According to DFT (r2SCAN), ZnMg2O3 in P-3m1 (uniaxial [0001] strain of -1.2%) has an energy relative to the unstrained cell of 1.332 meV/atom and a uniaxial stress, positive in tension of -3.774 GPa.
At the PET-OMAD-S (machine-learned potential) level, BiMg in P-6m2 ((0001) plane strained biaxially by -2%) shows an energy relative to the unstrained cell of 1.309 meV/atom and a mean in-plane stress, positive in tension of -0.310 GPa.
According to rigid-ion Morse (force field), rhombohedral BaTiO3 in R3m (+2% biaxial strain in the (0001) plane) (remark: doubtful) has an energy relative to the unstrained cell of 11.45 meV/atom and a mean in-plane stress, positive in tension of 6.908 GPa.
According to CHGNet 0.3.0 (machine-learned potential), Ag4Cs2Cl4IBr in Pm (-2.4% strain along the [001] axis, no transverse cell relaxation) has an energy relative to the unstrained cell of 0.401 meV/atom and a uniaxial stress, positive in tension of -0.157 GPa.
According to DFT (PBEsol), AlGa3Sb4 in Pmm2 (uniaxial [010] strain of -0.75%) has an energy relative to the unstrained cell of 0.463 meV/atom and a uniaxial stress, positive in tension of -0.630 GPa.
At the SevenNet-l3i5 (machine-learned potential) level, Ti7NiSi8 in Cm (-4.5% biaxial strain in the (001) plane) shows an energy relative to the unstrained cell of 38.17 meV/atom and a mean in-plane stress, positive in tension of -9.190 GPa.
At the LAK level, AlSc2InO6 in R3 ((0001) plane strained biaxially by +1%) (remark: doubtful: it includes the strain energy of another functional's geometry) shows an energy relative to the unstrained cell of -8.484 meV/atom.
According to DFT (PBE), an ultrathin sheet of Si2AsP (in-plane ε_xx = ε_yy = -1%) has an energy relative to the unstrained cell of 2.072 meV/atom and a mean in-plane stress, positive in tension of -1.030 N/m.